Calculated properties

bare W(110), reaction MoF6 → MoF5* + F* at a full inhibitor layer of ethanol (bound by EtOH → C2H5O* + ½ H2; 6.7 per nm²), less one molecule per cell,, 1.48 nm² cell, gas at 10 Pa by transition-state theory on rev-vdW-DF2//r2SCAN+rVV10 (remark: not checked against measurements; each molecule is taken to wait as the bound ion; from a constrained structure, not a true saddle; the adsorbed precursor is ionized, so this holds only at about one per cell; the inhibitors move aside, over an unknown barrier; the reference layer relaxed to a lower form; the top may be a constrained point on the way into the layer; with estimated vibrations) → decadic logarithm of the rate coefficient in s⁻¹ for reaction out of the adsorbed state at 400 °C 3.2
bare Cu(111), reaction [C8H20NSi]* + Ru(EtCp)2 → EtCp* + [C8H20NSi]Ru(EtCp)* (Ru(EtCp)2 = bis(ethylcyclopentadienyl)ruthenium) at a full inhibitor layer of butyl(dimethylamino)dimethylsilane (bound by SiMe2(nBu)(NMe2) → SiC8H20N* + ½ H2; 1.3 per nm²), 1.48 nm² cell, gas at 10 Pa by transition-state theory on rev-vdW-DF2//r2SCAN+rVV10 (remark: not checked against measurements; an unconfirmed saddle; with estimated vibrations) → decadic logarithm of the rate coefficient in s⁻¹ for reaction out of the adsorbed state at 250 °C -11.4
a-Al2O3 slab with 7.2 surface OH per nm², reaction O-H* + AlMe2(OiPr) → O-AlMe(OiPr)* + CH4 (AlMe2(OiPr) = isopropoxodimethylaluminium) at a full inhibitor layer of (dimethylamino)trimethylsilane (bound by SiMe3(NMe2) + H* → SiC3H9* + C2H7N; 2.7 per nm²), A = 1.11 nm², P = 10 Pa by transition-state theory on ωB97M-V//r2SCAN+rVV10 (remark: not checked against measurements; one patch of a glass that a learned potential made; the slab has a lower form; with estimated vibrations) → decadic logarithm of the rate coefficient in s⁻¹ for reaction out of the adsorbed state at 250 °C -0.7
amorphous SiO2 with 4.1 OH per nm², reaction O-[C3H9Si]* + Ru(EtCp)(dmpd) → O-Ru(EtCp)* + [C3H9Si]dmpd (Ru(EtCp)(dmpd) = (2,4-dimethylpentadienyl)(ethylcyclopentadienyl)ruthenium) at a full inhibitor layer of (dimethylamino)trimethylsilane (bound by SiMe3(NMe2) + H* → SiC3H9* + C2H7N; 2.8 per nm²), less one molecule per cell,, 1.45 nm² cell, gas at 10 Pa by transition-state theory on HSE06-D3(BJ)//r2SCAN+rVV10 (remark: not checked against measurements; a higher saddle may lie on the way; from a constrained structure, not a true saddle; one patch of a glass that a learned potential made; the slab has a lower form; with estimated vibrations) → decadic logarithm of the rate coefficient in s⁻¹ for reaction out of the adsorbed state at 250 °C -15.6
a-HfO2 slab with 6.7 surface OH per nm², reaction CoCp2 → Co(C5H5)* + C5H5* (CoCp2 = bis(cyclopentadienyl)cobalt), A = 1.19 nm², P = 10 Pa by transition-state theory on rev-vdW-DF2//r2SCAN+rVV10 (remark: this method missed its lab check on sticking probabilities; a lower path may exist; a spin crossing wasn't calculated; a structure isn't fully relaxed; its electronic state is in doubt; one patch of a glass that a learned potential made; the path was followed in a higher electronic state; the saddle covers only part of the step; with estimated vibrations) → decadic logarithm of the rate coefficient in s⁻¹ for reaction out of the adsorbed state at 250 °C -7.4
clean Ru(0001) surface, reaction [C6H12BO2]* + Ru(EtCp)2 → EtCp* + [C6H12BO2]Ru(EtCp)* (Ru(EtCp)2 = bis(ethylcyclopentadienyl)ruthenium) at a full inhibitor layer of pinacolborane (bound by HBpin → BC6H12O2* + ½ H2; 2.5 per nm²), A = 1.57 nm², P = 10 Pa by transition-state theory on rev-vdW-DF2//r2SCAN+rVV10 (remark: not checked against measurements; from a constrained structure, not a true saddle; with estimated vibrations) → decadic logarithm of the rate coefficient in s⁻¹ for reaction out of the adsorbed state at 250 °C -46.5
clean TiN(100), reaction Mo(CO)6 → Mo(CO)5* + CO* at a full inhibitor layer of butyltrihydroxysilane (bound by Si(nBu)(OH)3 → SiC4H11O3* + ½ H2; 5.6 per nm²), less one molecule per cell,, A = 1.78 nm², P = 10 Pa by transition-state theory on optB88-vdW//r2SCAN+rVV10 (remark: not checked against measurements; a surface atom is drawn up, over an unknown barrier; from a constrained structure, not a true saddle; its electronic state is in doubt; with estimated vibrations) → decadic logarithm of the rate coefficient in s⁻¹ for reaction out of the adsorbed state at 250 °C -50.5
amorphous WO3 surface bearing 4.1 OH groups per square nanometer, a model of the native oxide on W metal, reaction O-H* + Ru(PhEt)(Et-chd) → O-Ru(Et-chd)(PhEt·H)* (Ru(PhEt)(Et-chd) = (1-ethyl-1,4-cyclohexadiene)(ethylbenzene)ruthenium), A = 1.46 nm², P = 10 Pa by transition-state theory on rev-vdW-DF2//r2SCAN+rVV10 (remark: this method missed its lab check on sticking probabilities; a lower path may exist; an electron probably moves on adsorption; crowded by its periodic images; one patch of a glass that a learned potential made; the adsorbed molecule is an ion; with estimated vibrations) → decadic logarithm of the rate coefficient in s⁻¹ for reaction out of the adsorbed state at 250 °C 5.8
bare Si0.5Ge0.5(100) slab whose surface dimers are buckled with p(2×2) periodicity, reaction Si3H8 → SiH2(SiH3)* + SiH3*, A = 1.22 nm², P = 10 Pa by transition-state theory on HSE06-D3(BJ)//r2SCAN+rVV10 (remark: r2SCAN+rVV10 missed its lab check on sticking probabilities; a higher saddle may lie on the way; a lower path may exist; an unconfirmed saddle; one random arrangement of the alloy; with estimated vibrations) → decadic logarithm of the rate coefficient in s⁻¹ for reaction out of the adsorbed state at 250 °C 9.0
bare TaN(100) (cubic, distorted), reaction aniline → NHPh* + H* (by N-H scission, with the H going to the surface's N), A = 1.54 nm², P = 10 Pa by transition-state theory on rev-vdW-DF2//r2SCAN+rVV10 (remark: this method missed its lab check on sticking probabilities; a structure isn't fully relaxed; its electronic state is in doubt; the ideal slab's distortion is peculiar to this cell; with estimated vibrations) → decadic logarithm of the rate coefficient in s⁻¹ for reaction out of the adsorbed state at 250 °C 1.4
Si-H/NH-terminated β-Si3N4(0001) (6.0 and 6.0 nm⁻², respectively), reaction MoF6 → MoF5* + F* (opening one of the surface's Si-N bonds), A = 1.50 nm², P = 10 Pa by transition-state theory on optB88-vdW//r2SCAN+rVV10 (remark: r2SCAN+rVV10 missed its lab check on sticking probabilities; includes a rearrangement of the surface; the adsorbed molecule has a nearly broken bond; the path was followed in a higher electronic state; with estimated vibrations) → decadic logarithm of the rate coefficient in s⁻¹ for reaction out of the adsorbed state at 250 °C -15.0